Computed values

r²SCAN gives Ti$_{2}$MoCu (P4/mmm, No. 123) an ε′(633 nm) of 5.6 and an Im(ε) at 633 nm of 27.